Simulation summary

the N adatom on single-layer 1T-HfS2 was studied in HSE06//r2SCAN+rVV10 (remark: the same calculation in r2SCAN+rVV10 missed its lab check on barriers; the adatom is metastable, as it's lower once it enters or rearranges the surface; it may sink or react before it hops; the program warned about an electronic state), where its hopping barrier along the easiest diffusion direction equals 1.431 eV.